* LaZr2Rh2 in I4/mmm, No. 139: r2SCAN meta-GGA ρλ along the worst axis 24.7 ×10⁻¹⁶ Ω m²